Calculated properties

Q: What does r2SCAN give for the sigma 9 asymmetric [1-10] tilt boundary between the (11 11 -1) and (-1-11) faces of two fcc Cu grains?
A: The shortest copper-copper distance is 2.32 angstrom.